Calculated properties

RPBE//r2SCAN+rVV10 run on otherwise passivated Si(001)-(2×1):Cl surface, reaction Si3H8(g) → Si3H7* + H* (dissociative adsorption) at the two atoms of one dimer (bare Si and bare Si), 2.36 nm² cell (remark: not checked against measurements) finished: adsorption energy prior to reaction (negative values indicate binding) = 0.18 eV, E_rxn of the product vs. separated reactants = -1.55 eV
rev-vdW-DF2//r2SCAN+rVV10 run on hydroxylated α-cristobalite SiO2(101) (single silanols, 4.9 OH/nm²), reaction O-H* + SiH3Cl → O-SiH3* + HCl (first ligand exchange), 1.63 nm² cell (remark: not checked against measurements) finished: adsorption energy prior to reaction (negative values indicate binding) = -0.36 eV, reaction energy from separated reactants to separated products = 0.00 eV, overall reaction energy at the most favourable site found (isolated reactants → isolated products) = -0.12 eV, ΔE_rxn from separated reactants to products still adsorbed on the surface = -0.30 eV, E_des of the gas-phase product = 0.30 eV
RPBE//r2SCAN+rVV10 run on Ge(100)-(2×1), with one I on each dimer atom, etch step (*Ge)2(*GeI)GeI + HCl(g) → (*Ge)2GeICl + *GeHI (HCl breaking the Ge-Ge dimer bond), 1.28 nm² cell (remark: not checked against measurements) finished: pre-reaction adsorption energy (negative = favorable) = 0.01 eV, product energy minus the sum of the isolated reactant energies = 1.95 eV
RPBE//r2SCAN+rVV10 run on fluorinated α-Al2O3(0001) with 10.2 F/nm², ligand transfer F* + SnCl4 → Cl* + SnFCl3, which hands Cl to a top Al atom (originally bonded to 2 O and 2 F), 1.37 nm² cell (remark: not checked against measurements; the starting site has a lower form) finished: pre-reaction adsorption energy, negative for a bound state = 0.33 eV, reaction energy from the separated reactants to the separated products = 0.55 eV, reaction energy to the adsorbed products, referenced to the separated reactants, excluding desorption = 0.80 eV, desorption energy of the volatile product = -0.25 eV
HSE06-D3(BJ)//r2SCAN+rVV10 run on c(4×4)α reconstruction of clean GaAs(001), reaction H2S(g) → SH* + H* (dissociative adsorption; SH goes to the Ga atom and H to the As atom) at the two atoms of one dimer (bare Ga and bare As), the dimer is the middle one of its block, 1.28 nm² cell (remark: not checked against measurements) finished: adsorption energy prior to reaction, negative for binding = -0.73 eV, reaction energy with the separated reactants as the zero of energy, to the product = -0.84 eV
RPBE//r2SCAN+rVV10 run on amorphous Si3N4 substrate covered with NH2 at 4.3 per nm² and NH at 4.3 per nm², etch step (*N)SiF3 + HCl(g) → *NH + SiClF3(g) (HCl breaking the last Si-N back bond; once the site has reacted with 2 HF), at the Si that starts bonded to F at 1.58, F at 1.58, F at 1.58 and N at 1.67 Å, whose 1.67 Å bond breaks, 1.16 nm² cell (remark: not checked against measurements; a proton is already shared or passed in the adsorbed state; one patch of a glass that a learned potential made; one site of one small amorphous model; the surface is metastable, as it has a lower form) finished: pre-reaction adsorption energy (negative = favorable) = -0.53 eV
RPBE//r2SCAN+rVV10 run on otherwise H-covered InN(0001), reaction NH3(g) + Cl* → NH2* + HCl(g) (exchange with a surface group; the molecule's H atom bonds to the surface group's Cl atom, and the rest of the molecule stays on the surface) at a surface In atom, H on three top atoms in four, a neighbouring In bears H, 1.30 nm² cell (remark: not checked against measurements) finished: adsorption energy prior to reaction, negative for binding = -1.14 eV, reaction energy from separated reactants to separated products = 0.88 eV
RPBE//r2SCAN+rVV10 run on clean AlAs(110), reaction SbH3(g) → SbH2* + H* (dissociative adsorption; SbH2 goes to the Al atom and H to the As atom) at two bonded surface atoms (bare Al and bare As), 1.36 nm² cell (remark: not checked against measurements) finished: adsorption energy prior to reaction (negative values indicate binding) = -0.18 eV, E_rxn of the product vs. separated reactants = 0.19 eV, ΔE_rxn relative to the separated reactants, best site found = -0.43 eV
RPBE//r2SCAN+rVV10 run on LaF3(0001) facet, ligand transfer F* + Al(CH3)3 → CH3* + AlF(CH3)2, which hands CH3 to a top La atom (originally bonded to 9 F; already with 1 CH3 in place of as many F), 1.33 nm² cell (remark: not checked against measurements) finished: pre-reaction adsorption energy, negative for a bound state = -0.11 eV, reaction energy to the adsorbed products, referenced to the separated reactants, excluding desorption = 1.03 eV
HSE06-D3(BJ)//r2SCAN+rVV10 run on adsorbate-free β-Ga2O3(010), etch step CF3I(g) → CF3 (on 1 O) + I (on 2 Ga), with the surface's Ga-O formed, and Ga-O and Ga-O parted (CF3I breaking its C-I bond), 1.37 nm² cell (remark: not checked against measurements; the surface is metastable, as it has a lower form) finished: pre-reaction adsorption energy (negative = favorable) = -0.95 eV, product energy minus the sum of the isolated reactant energies = -3.48 eV
r2SCAN+rVV10 run on Si0.5Ge0.5(100) surface with OH on the Si atom and H on the Ge atom of every dimer, on alternating sides of the dimer row, etch step (*Ge)2(*GeH)Si(OH) + HBr(g) → (*Ge)2SiBr(OH) + *GeH2 (HBr breaking the Si-Ge dimer bond), at the Si that starts bonded to O at 1.66, Ge at 2.39, Ge at 2.39 and Ge at 2.46 Å, whose 2.46 Å bond breaks, 1.22 nm² cell (remark: not checked against measurements; one random arrangement of the alloy) finished: pre-reaction adsorption energy (negative = favorable) = -0.46 eV, product energy minus the sum of the isolated reactant energies = -1.05 eV
r2SCAN+rVV10 run on GaN(10-10) terminated by Ga–NH2 and N–H groups (one per surface Ga and N, respectively), reaction N-H* + TiCl4 → N-TiCl3* + HCl (first ligand exchange), 0.99 nm² cell (remark: not checked against measurements) finished: adsorption energy prior to reaction (negative values indicate binding) = -1.91 eV, reaction energy from separated reactants to separated products = -0.68 eV, ΔE_rxn from separated reactants to products still adsorbed on the surface = -1.23 eV, E_des of the gas-phase product = 0.54 eV
r2SCAN+rVV10 run on pristine monoclinic ZrO2(001), etch step CF3I(g) → CF3 (on 1 O and 1 Zr) + I (on 2 Zr), with the surface's O-Zr formed (CF3I breaking its C-I bond), 1.07 nm² cell (remark: not checked against measurements; the surface is metastable, as it has a lower form) finished: pre-reaction adsorption energy, negative for a bound state = -0.74 eV, reaction energy with the separated reactants as the zero of energy = -2.81 eV
ωB97M-V//r2SCAN+rVV10 run on fluorinated m-HfO2(-111) with 18.3 F/nm², ligand transfer F* + SiBr4 → Br* + SiFBr3, which hands Br to a top Hf atom (originally bonded to 5 F and 3 O), 1.31 nm² cell (remark: not checked against measurements; the starting site has a lower form; the surface is metastable, as it has a lower form) finished: pre-reaction adsorption energy, negative for a bound state = -0.56 eV, reaction energy to the adsorbed products, referenced to the separated reactants, excluding desorption = -0.01 eV, overall reaction energy for the lowest-energy surface structure found, separated reactants to separated products = -0.12 eV
HSE06-D3(BJ)//r2SCAN+rVV10 run on amorphous-state GaF3, ligand transfer F* + Si(CH3)4 → CH3* + SiF(CH3)3, which hands CH3 to a top Ga atom (originally bonded to 5 F), 1.39 nm² cell (remark: not checked against measurements; one site of one small amorphous model) finished: pre-reaction adsorption energy, negative for a bound state = -0.58 eV, reaction energy to the adsorbed products, referenced to the separated reactants, excluding desorption = -0.88 eV, overall reaction energy for the lowest-energy surface structure found, separated reactants to separated products = -1.27 eV
RPBE//r2SCAN+rVV10 run on clean rutile GeO2(110) surface, etch step SOCl2(g) → Cl (on 1 Ge) + SOCl (on 1 Ge and 1 O) (SOCl2 breaking its S-Cl bond), 1.07 nm² cell (remark: not checked against measurements; sensitive to the slab's thickness) finished: pre-reaction adsorption energy (negative = favorable) = 0.33 eV, product energy minus the sum of the isolated reactant energies = -0.01 eV
HSE06-D3(BJ)//r2SCAN+rVV10 run on hydroxylated wurtzite ZnO(10-10) with 3.0 terminal OH, 3.0 bridging OH and 3.0 H2O per nm², reaction O-H* + SiH3(NiPr2) → O-SiH3* + HNiPr2 (first ligand exchange), 1.34 nm² cell (remark: not checked against measurements) finished: adsorption energy prior to reaction, negative for binding = -0.70 eV, reaction energy from separated reactants to separated products = -0.22 eV, reaction energy from separated reactants to separated products, best site found = -0.79 eV, reaction energy to the adsorbed product state, referenced to the separated reactants, before desorption = -0.95 eV, desorption energy of the gas-phase product = 0.73 eV
r2SCAN+rVV10 run on clean InAs(110), reaction H2O(g) → OH* + H* (dissociative adsorption; OH goes to the In atom and H to the As atom) at two bonded surface atoms (bare In and bare As), 1.57 nm² cell (remark: not checked against measurements) finished: adsorption energy prior to reaction, negative for binding = -0.88 eV, reaction energy with the separated reactants as the zero of energy, to the product = 0.19 eV
rev-vdW-DF2//r2SCAN+rVV10 run on InF3(01-12) facet, ligand transfer F* + HI → I* + HF, which hands I to a top In atom (originally bonded to 6 F), 1.17 nm² cell (remark: not checked against measurements) finished: pre-reaction adsorption energy, negative for a bound state = -0.37 eV, reaction energy from the separated reactants to the separated products = -0.66 eV, reaction energy to the adsorbed products, referenced to the separated reactants, excluding desorption = -1.07 eV, desorption energy of the volatile product = 0.41 eV
HSE06-D3(BJ)//r2SCAN+rVV10 run on HfF4(100) facet, ligand transfer F* + SiCl4 → Cl* + SiFCl3, which hands Cl to a top Hf atom (originally bonded to 6 F; already with 1 Cl in place of as many F), 1.52 nm² cell (remark: not checked against measurements) finished: pre-reaction adsorption energy, negative for a bound state = -0.58 eV, reaction energy from the separated reactants to the separated products = 0.05 eV, reaction energy to the adsorbed products, referenced to the separated reactants, excluding desorption = -0.46 eV, desorption energy of the volatile product = 0.50 eV
r2SCAN+rVV10 run on AlN(10-10) (clean surface), reaction SiH2Cl2(g) → SiH2Cl* + Cl* (dissociative adsorption; SiH2Cl goes to the N atom and Cl to the Al atom) at two bonded surface atoms (bare Al and bare N), 1.23 nm² cell (remark: not checked against measurements) finished: adsorption energy prior to reaction (negative values indicate binding) = -4.00 eV